Relaxed structures from a DFT study of these cases:
- H2 adsorbed on amorphous MoO3 with 4.1 OH per nm² (a model of molybdenum's native oxide), carrying the product of O-H* + Ru(EtCp)2 → O-Ru(EtCp)* + EtCpH
- the reaction Ru(EtCp)* + H2 → RuH* + EtCpH on amorphous MoO3 with 4.1 OH per nm² (a model of molybdenum's native oxide), carrying the product of O-H* + Ru(EtCp)2 → O-Ru(EtCp)* + EtCpH
- the reaction Ru(EtCp)* + H2 → RuH(EtCp)* + H* (with that H on an atom that held the fragment) on amorphous MoO3 with 4.1 OH per nm² (a model of molybdenum's native oxide), carrying the product of O-H* + Ru(EtCp)2 → O-Ru(EtCp)* + EtCpH

They can include metastable forms and reference structures, such as a clean host or a free molecule. Learned potentials proposed many of the starting structures, and made any amorphous part.

A slab (C7H16Mo24O75Ru), relaxed in r2SCAN+rVV10 with the first 43 atoms held:
123
Lattice="13 0 0 -6.5 11.2583 0 0 0 30" pbc="T T F"
O -2.15 4.494 6
O -0.95 9.185 7.228
O 8.567 1.091 7.396
Mo -2.117 4.834 7.626
O -1.539 6.527 7.747
O 6.435 5.624 7.984
O 9.152 5.327 8.115
O -0.499 4.086 8.322
O 10.257 3.019 8.43
O 5.812 8.746 8.506
O 2.169 2.164 8.592
O 3.189 4.625 8.637
Mo -1.074 8.255 8.609
O 0.763 7.199 8.722
Mo 8.962 1.84 8.828
O 2.924 8.847 8.979
O 7.749 3.328 9.081
Mo 7.602 5.463 9.164
O -2.623 8.65 9.317
O 4.824 2.537 9.488
Mo 2.947 3.269 9.6
O 0.022 9.267 9.84
O 9.829 0.616 9.915
O -0.38 1.605 9.936
O 7.693 7.056 9.885
Mo 1.635 8.255 9.87
Mo -0.29 3.282 9.985
O -5.095 9.765 10.029
O 7.378 1.193 10.089
Mo 6.277 8.704 10.109
O -2.503 11.09 10.23
Mo 6.331 2.698 10.397
O 1.331 3.843 10.587
O 6.424 4.612 10.554
O -1.199 6.78 10.633
O 5.244 7.024 10.683
O 5.21 9.742 10.908
Mo -3.538 9.984 10.949
O 9.081 5.018 10.977
O -1.529 3.874 11.064
O 2.178 7.141 11.236
O 3.85 4.557 11.278
O 2.118 9.838 11.312
O 3.033 2.063 11.459
Mo 9.038 0.244 11.623
O 9.129 2.452 11.706
Mo 4.903 5.765 11.891
O -2.711 8.583 11.983
O 5.98 2.433 12.054
Mo 9.694 4.05 12.27
Mo -1.498 7.229 12.257
O -4.085 10.921 12.336
O 7.133 8.309 12.358
O 10.339 0.169 12.657
O 0.164 7.747 12.744
O 7.584 0.537 12.859
O -2.108 5.725 12.941
O 6.12 5.153 13.077
O 3.899 6.67 13.092
Mo 2.858 1.741 13.159
O 0.96 2.253 13.209
Mo 1.962 7.07 13.221
O 4.581 0.71 13.605
O 11.138 3.025 13.575
O 8.628 4.378 13.61
O 3.508 3.124 13.854
O 1.452 5.601 13.876
Mo 6.323 1.162 14.006
Mo 7.115 8.381 14.091
Mo -0.506 2.183 14.319
O -1.824 7.995 14.424
O 2.173 8.22 14.47
O 12.105 0.529 14.591
O 6.583 2.809 14.651
O 5.658 9.145 14.72
O -4.47 9.19 14.734
O 7.299 6.718 14.817
O 2.234 0.796 14.9
Mo 6.767 4.764 14.895
H -2.166 10.722 14.878
H 2.817 9.573 15.095
O 6.594 0.178 15.34
O 3.286 10.386 15.426
H 8.565 6.879 15.74
O 5.385 4.969 15.791
O -2.388 10.361 15.766
O -0.271 2.83 15.953
Mo -2.385 8.369 16.005
H -0.985 4.62 16.06
O -1.637 5.333 16.181
O 8.096 4.568 16.276
O -3.612 6.9 16.304
Mo 4.917 10.414 16.252
Mo -4.291 11.033 16.363
O -5.999 10.636 16.58
Mo 9.749 4.844 17.044
O -1.116 8.079 17.047
O 11.295 0.64 17.193
O 10.3 3.18 17.304
O 4.84 9.158 17.371
O -3.742 9.299 17.367
O 2.595 0.84 17.612
H -4.457 8.737 17.684
Ru -0.96 2.371 17.927
H 1.79 2.584 18.634
O 9.614 5.472 18.614
H 0.349 4.877 18.718
H -5.806 11.026 18.959
C 0.81 2.701 19.069
C 0.049 3.916 19.109
C 0.034 1.65 19.687
C -1.187 3.614 19.732
H -2.02 4.299 19.82
C 0.436 0.23 19.911
C -1.217 2.232 20.076
H 6.076 10.94 20.302
H 2.498 0.632 20.446
H 10.964 1.708 20.545
C 1.627 0.13 20.866
H -4.611 10.343 21.031
H 1.399 0.582 21.833
H 1.338 3.534 22.204
H 0.693 3.651 22.55

A slab (C7H14Mo24O75Ru), relaxed in r2SCAN+rVV10 with the first 43 atoms held:
121
Lattice="13 0 0 -6.5 11.2583 0 0 0 30" pbc="T T F"
O -2.15 4.494 6
O -0.95 9.185 7.228
O 8.567 1.091 7.396
Mo -2.117 4.834 7.626
O -1.539 6.527 7.747
O 6.435 5.624 7.984
O 9.152 5.327 8.115
O -0.499 4.086 8.322
O 10.257 3.019 8.43
O 5.812 8.746 8.506
O 2.169 2.164 8.592
O 3.189 4.625 8.637
Mo -1.074 8.255 8.609
O 0.763 7.199 8.722
Mo 8.962 1.84 8.828
O 2.924 8.847 8.979
O 7.749 3.328 9.081
Mo 7.602 5.463 9.164
O -2.623 8.65 9.317
O 4.824 2.537 9.488
Mo 2.947 3.269 9.6
O 0.022 9.267 9.84
O 9.829 0.616 9.915
O -0.38 1.605 9.936
O 7.693 7.056 9.885
Mo 1.635 8.255 9.87
Mo -0.29 3.282 9.985
O -5.095 9.765 10.029
O 7.378 1.193 10.089
Mo 6.277 8.704 10.109
O -2.503 11.09 10.23
Mo 6.331 2.698 10.397
O 1.331 3.843 10.587
O 6.424 4.612 10.554
O -1.199 6.78 10.633
O 5.244 7.024 10.683
O 5.21 9.742 10.908
Mo -3.538 9.984 10.949
O 9.081 5.018 10.977
O -1.529 3.874 11.064
O 2.178 7.141 11.236
O 3.85 4.557 11.278
O 2.118 9.838 11.312
O 3.038 2.056 11.45
Mo 9.033 0.247 11.627
O 9.103 2.453 11.704
Mo 4.903 5.764 11.888
O -2.704 8.591 11.983
O 5.971 2.435 12.053
Mo 9.68 4.045 12.276
Mo -1.501 7.232 12.256
O 7.178 8.293 12.344
O -4.086 10.908 12.345
O 10.334 0.184 12.669
O 7.564 0.53 12.85
O 0.163 7.741 12.757
O -2.128 5.742 12.945
Mo 2.792 1.715 13.138
O 0.884 2.087 13.096
O 6.118 5.148 13.081
O 3.903 6.671 13.086
Mo 1.954 7.051 13.216
O 11.098 3.068 13.544
O 4.558 0.732 13.621
O 8.607 4.391 13.607
O 1.457 5.564 13.829
O 3.376 3.111 13.867
Mo 6.302 1.169 13.996
Mo 7.123 8.396 14.076
Mo -0.528 2.239 14.292
O -1.841 8.011 14.439
O 2.17 8.165 14.5
O 6.58 2.819 14.64
O 5.693 9.262 14.617
O 7.234 6.74 14.838
O -4.46 9.173 14.756
O 11.981 0.674 14.886
O 2.181 0.777 14.914
Mo 6.756 4.767 14.89
H -2.194 10.754 14.923
H 2.821 9.484 15.096
O 6.582 0.193 15.335
O 3.282 10.296 15.454
O -0.069 3.153 15.671
O 5.367 4.947 15.78
H 8.544 6.879 15.788
O -2.418 10.385 15.806
Mo -2.423 8.386 16.013
H -0.981 4.551 16.055
O 8.076 4.588 16.257
O -1.627 5.26 16.286
O -3.621 6.887 16.324
Mo 4.906 10.343 16.283
Mo -4.331 11.054 16.399
O -6.041 10.65 16.647
Mo 9.734 4.806 17.06
O -1.162 8.087 17.063
O 4.937 8.932 17.2
O 10.183 3.088 17.324
O -3.786 9.308 17.385
O 11.098 0.369 17.492
O 2.556 0.883 17.628
H -4.511 8.752 17.69
Ru 11.404 2.045 18.429
H 1.265 2.323 18.557
O 9.58 5.394 18.636
H -0.257 4.548 18.756
C 0.385 2.436 19.173
H -5.627 11.017 19.229
C -0.427 3.62 19.282
H 5.009 10.21 19.704
C -0.175 1.417 19.997
C 0.343 0.025 20.145
C -1.521 3.32 20.136
H 10.655 3.977 20.369
C 11.607 1.943 20.54
H 6.231 9.25 20.531
C 5.781 10.241 20.474
H 1.106 0.045 20.933
H 10.906 1.406 21.16
H 5.305 10.44 21.435

A slab (H6Mo24O75Ru), relaxed in r2SCAN+rVV10 with the first 43 atoms held:
106
Lattice="13 0 0 -6.5 11.2583 0 0 0 30" pbc="T T F"
O -2.15 4.494 6
O -0.95 9.185 7.228
O 8.567 1.091 7.396
Mo -2.117 4.834 7.626
O -1.539 6.527 7.747
O 6.435 5.624 7.984
O 9.152 5.327 8.115
O -0.499 4.086 8.322
O 10.257 3.019 8.43
O 5.812 8.746 8.506
O 2.169 2.164 8.592
O 3.189 4.625 8.637
Mo -1.074 8.255 8.609
O 0.763 7.199 8.722
Mo 8.962 1.84 8.828
O 2.924 8.847 8.979
O 7.749 3.328 9.081
Mo 7.602 5.463 9.164
O -2.623 8.65 9.317
O 4.824 2.537 9.488
Mo 2.947 3.269 9.6
O 0.022 9.267 9.84
O 9.829 0.616 9.915
O -0.38 1.605 9.936
O 7.693 7.056 9.885
Mo 1.635 8.255 9.87
Mo -0.29 3.282 9.985
O -5.095 9.765 10.029
O 7.378 1.193 10.089
Mo 6.277 8.704 10.109
O -2.503 11.09 10.23
Mo 6.331 2.698 10.397
O 1.331 3.843 10.587
O 6.424 4.612 10.554
O -1.199 6.78 10.633
O 5.244 7.024 10.683
O 5.21 9.742 10.908
Mo -3.538 9.984 10.949
O 9.081 5.018 10.977
O -1.529 3.874 11.064
O 2.178 7.141 11.236
O 3.85 4.557 11.278
O 2.118 9.838 11.312
O 2.947 2.037 11.419
Mo 9.034 0.247 11.622
O 9.137 2.446 11.706
Mo 4.905 5.764 11.902
O -2.697 8.588 12.01
O 6.023 2.467 12.062
Mo 9.694 4.051 12.265
Mo -1.501 7.232 12.259
O -4.101 10.873 12.347
O 7.152 8.271 12.39
O 10.369 0.178 12.618
O 0.154 7.77 12.758
O 7.598 0.529 12.896
O -2.129 5.738 12.941
Mo 2.761 1.705 13.119
O 6.096 5.152 13.109
O 3.888 6.679 13.088
O 0.79 1.738 13.21
Mo 1.957 7.103 13.214
O 4.556 0.874 13.41
O 11.142 3.074 13.579
O 8.612 4.377 13.587
O 3.151 3.189 13.794
Mo 6.257 1.165 13.95
O 1.448 5.651 13.892
Mo 7.236 8.36 14.12
Mo -0.647 2.048 14.318
O 2.212 8.286 14.434
O 6.587 2.76 14.645
O -1.796 7.95 14.621
O -4.275 9.072 14.648
O 5.913 9.355 14.804
O 11.527 0.565 14.908
Mo 6.815 4.734 14.923
O 7.279 6.712 14.89
O 2.511 0.804 14.976
O 6.325 0.115 15.301
H 2.967 8.958 15.497
O 0.115 3.003 15.688
H -1.495 10.731 15.83
H -0.746 4.727 15.937
O 5.457 4.891 15.859
O -1.535 5.29 16.048
H 8.523 6.754 16.026
O -2.341 10.295 16.142
O 8.214 4.408 16.221
Mo -2.48 8.298 16.157
O 3.552 9.417 16.196
O -3.611 6.748 16.494
Mo -4.14 11.233 16.523
O 0.505 0.017 16.624
Mo 5.179 10.056 16.574
Ru -0.877 1.638 16.779
O 10.599 2.869 16.762
Mo 9.949 4.541 16.87
O -1.271 7.991 17.261
O -4.102 9.337 17.293
O 5.944 8.878 17.512
H -4.939 8.927 17.568
O 11.268 0.125 17.728
O 2.86 1.074 17.669
H -0.34 2.356 18.068
O 9.897 4.857 18.513
